Compound	Symmetry	System	Method	Result
Al<sub>2</sub>PAs	P-4m2, no. 115	-	r²SCAN	computed lowest direct bandgap 1.806 eV
Mg<sub>4</sub>Sb<sub>2</sub>O<sub>9</sub>	P-3c1, no. 165	-	HSE06	computed band gap E<sub>g</sub> 4.41 eV
Co<sub>5</sub>CuSn<sub>2</sub>	Pmm2, no. 25	-	PBEsol	mean density of states in a window of roughly ±0.2 eV centred on E<sub>F</sub> 1.450 states/eV per atom; near-E<sub>F</sub> spin polarization -65.55 %; max. atomic spin moment m<sub>s</sub> 1.199 μ_B
Pt2Sn3	P63/mmc	-	LDA	mean density of states in a window of roughly ±0.2 eV centred on E<sub>F</sub> 0.343 states/eV per atom
GeSiO3	Amm2	-	PBE	m<sub>e</sub>* 0.57 m_0
Ta<sub>2</sub>NbC<sub>3</sub>	P-3m1, no. 164	-	PET-MAD-S 1.6 (machine-learned potential)	volume 11.2 Å3/atom
W<sub>2</sub>Mo<sub>2</sub>SSe<sub>7</sub>	P3m1, no. 156	(0001) in-plane biaxial strain of -2.4%	optB88-vdW	m<sub>e</sub>* 0.55 m_0
TiVP2	Imm2	+2.4% biaxial strain in the (010) plane, other dimensions held	SevenNet-0 (machine-learned potential)	strain energy 15.07 meV/atom; mean in-plane stress (negative in compression) 6.721 GPa